Calculated properties

| formula | symmetry | system | method | remark | E$_f$ [eV] |
|---|---|---|---|---|---|
| MoSi2-type Hf$_2$Cu | - | neutral Hf antisite on the Cu site, biaxially strained by -0.8% in the (001) plane, supercell of 27 atoms, copper-rich | r²SCAN | - | 3.0 |
| Hf$_2$Zr$_2$C$_3$ | R3m | neutral C vacancy defect (site 3 of 3), pure-element reservoirs, 28-atom supercell | WC | doubtful: it includes the strain energy of another functional's geometry | 2.0 |
| ordered Si$_{2.5}$Ge$_{0.5}$C$_2$ | Cm | neutral Si vacancy defect (next to 2 C), pure-element reservoirs, 30-atom supercell | r²SCAN | - | 0.8 |
| Ti2CN | R-3m | neutral C vacancy, 28-atom cell, from the pure elements | SevenNet-0 (machine-learned potential) | - | 1.1 |
| ordered Cd$_{0.5}$Hg$_{0.5}$Te | R3m | neutral Hg vacancy defect, pure-element reservoirs, 28-atom supercell | WC | doubtful: it includes the strain energy of another functional's geometry | 1.8 |
| ordered HgS$_{0.5}$Se$_{0.5}$ | P3m1 | neutral interstitial O, pure-element reservoirs, 36-atom supercell | WC | doubtful: it includes the strain energy of another functional's geometry | -0.1 |
| ordered In$_{0.5}$Ga$_{0.5}$AlO$_3$ | R3 | neutral Ga interstitial, pure-element reservoirs, 40-atom supercell | PBE | - | 6.8 |
| ordered Sn$_{0.5}$Si$_{0.5}$SSe | Pm | neutral Se interstitial, pure-element reservoirs, 24-atom supercell | LDA | doubtful: it includes the strain energy of another functional's geometry | 0.7 |
| ScInN2 | P3m1 | neutral N vacancy (next to 3 In and 1 Sc), under -2% of biaxial strain in the (0001) plane, 36-atom cell, from the pure elements | r²SCAN | doubtful: it includes the strain energy of another functional's geometry | 2.2 |
| WMoSeTe3 | P3m1 | neutral Mo-on-W antisite, 24-atom cell, from the pure elements | rev-vdW-DF2 | - | -0.5 |
| TiMo$_3$N$_4$ | P6$_3$/mmc | neutral N vacancy defect (next to 6 Mo), pure-element reservoirs, 32-atom supercell | PBEsol | - | 2.2 |
| NbWSe4 | P-6m2 | neutral Se-on-W antisite, under -2.4% of biaxial strain in the (0001) plane, 24-atom cell, from the pure elements | PBE+D3(BJ) | - | 4.7 |
| ordered Ge$_{0.5}$Si$_{0.5}$O$_2$ | Cmmm | neutral Si antisite on the Ge site, pure-element reservoirs, 24-atom supercell | PET-OMat-S (machine-learned potential) | - | -2.9 |
| ordered Si$_{1.5}$Ge$_{1.5}$N$_4$ | R3 | neutral interstitial H, pure-element reservoirs, 28-atom supercell | PBE+D3 | doubtful: it includes the strain energy of another functional's geometry | 2.6 |
| CsKO | F-43m | neutral K-on-Cs antisite, 48-atom cell, from the pure elements | LDA | - | -0.2 |
| CuZr$_2$Sb$_3$ | P$\bar{4}$m2 | neutral Zr vacancy defect, pure-element reservoirs, 24-atom supercell | SevenNet-l3i5 (machine-learned potential) | - | 2.2 |